First-principles data

Crystal	System	Method	Remark	Result
amorphous Ga-Zn-O with Ga:Zn = 1:1	Ga atom (bonded to 4 O; 3.95 Å from the defect) at an O vacancy holding one H (charge +1; as H on metal; the missing O was bonded to 1 Ga and 2 Zn; nearest metals Ga at 1.7 Å, Zn at 2.0 Å, Zn at 2.2 Å, Zn at 2.9 Å and Zn at 3.8 Å)	r2SCAN meta-GGA	such values missed their lab check; a learned potential made the glass	gallium-71 quadrupolar coupling C_Q 13.8 MHz; ηQ 0.77
amorphous Ga-Zn-O with Ga:Zn = 5:1	Ga atom (bonded to 4 O; 3.54 Å from the defect) at interstitial H (charge -1; as H on metal; nearest metals Ga at 1.6 Å, Zn at 2.2 Å, Zn at 2.8 Å, Ga at 2.9 Å and Ga at 3.0 Å)	LAK on r2SCAN geometries	such values missed their lab check; a learned potential made the glass; usually not the lowest form at this charge; the sign means little, as η is near 1	gallium-71 quadrupolar coupling C_Q 18.3 MHz
amorphous In-Ga-O with In:Ga = 1:2	Ga atom (bonded to 4 O; 2.68 Å from the defect) at an O vacancy holding one H (charge -1; as H on metal; the missing O was bonded to 2 In and 1 Ga; nearest metals In at 1.6 Å, Ga at 1.8 Å, In at 2.5 Å, Ga at 3.1 Å and Ga at 3.3 Å)	LAK on r2SCAN geometries	such values missed their lab check; a learned potential made the glass; metals trap two of the electrons, and in HSE06 such forms are almost never as stable as charge +1	gallium-71 quadrupolar coupling C_Q -14.5 MHz
amorphous Ga-Zn oxide (Ga:Zn = 2:1)	Ga atom (bonded to 4 O; 3.15 Å from the defect) at an O vacancy (charge 0; the missing O was bonded to 2 Ga and 1 Zn; nearest metals Ga at 1.4 Å, Ga at 1.7 Å, Zn at 2.3 Å, Ga at 3.1 Å and Ga at 3.1 Å)	r2SCAN meta-GGA	such values missed their lab check; a learned potential made the glass	gallium-71 quadrupolar coupling C_Q 13.0 MHz; ηQ 0.80
a-Ga₂O₃	Ga atom (bonded to 5 O; 2.48 Å from the defect) at interstitial H (charge -1; as a hydroxyl; nearest metals Ga at 2.5 Å, Ga at 2.5 Å, Ga at 2.7 Å, Ga at 2.9 Å and Ga at 3.1 Å)	LAK on r2SCAN geometries	such values missed their lab check; a learned potential made the glass; metals trap two of the electrons	gallium-71 quadrupolar coupling C_Q -5.8 MHz
amorphous In-Ga-O with In:Ga = 1:5	Ga atom (bonded to 4 O; 3.97 Å from the defect) at an O vacancy (charge 0; the missing O was bonded to 2 In and 2 Ga; nearest metals Ga at 1.0 Å, Ga at 2.2 Å, In at 2.2 Å, In at 2.8 Å and Ga at 3.2 Å)	LAK on r2SCAN geometries	such values missed their lab check; a learned potential made the glass	gallium-71 quadrupolar coupling C_Q 22.9 MHz
In-Ga-Zn oxide (amorphous, 1:4:1 metal atomic ratio)	Ga atom (bonded to 5 O at 1.87 to 2.00 Å), quenched sample no. 6, free of defects	HSE06 on r2SCAN geometries	such values missed their lab check; a learned potential made the glass	gallium-71 quadrupolar coupling C_Q 9.1 MHz